Computed values

HSE06, intrinsic part, bands filled at 300 K run on BiTlTe2 [R-3m, #166] finished: HSE06 SHC = 58 ħ/e S/cm, unconventional spin Hall conductivity (HSE06, spin polarisation along the spin flow) = 21 ħ/e S/cm